With HSE06 on r2SCAN geometries, we obtain for a Zn atom (bonded to 4 O; 2.17 Å from the defect) at an O vacancy (charge +2; the missing O was bonded to 1 In, 1 Ga and 1 Zn; nearest metals Zn at 2.2 Å, Ga at 2.5 Å, In at 2.7 Å, Ga at 3.2 Å and In at 3.4 Å) in amorphous InGaZnO4 (cooled at 3 K/ps) (remark: such values missed their lab check; a learned potential made the glass) a nuclear quadrupole coupling constant C_Q of ⁶⁷Zn of 42.2 MHz.
With LAK on r2SCAN geometries, we obtain for a Zn atom (bonded to 4 O; 3.71 Å from the defect) at interstitial H (charge -1; as a hydroxyl; nearest metals Ga at 2.4 Å, Zn at 2.4 Å, Zn at 2.6 Å, Zn at 2.7 Å and Zn at 2.9 Å) in In-Ga-Zn oxide (amorphous, 2:1:2 metal atomic ratio) (remark: such values missed their lab check; a learned potential made the glass; metals trap two of the electrons, and in HSE06 such forms are almost never as stable as charge +1; includes a lasting rearrangement of the glass) a nuclear quadrupole coupling constant C_Q of ⁶⁷Zn of -9.7 MHz.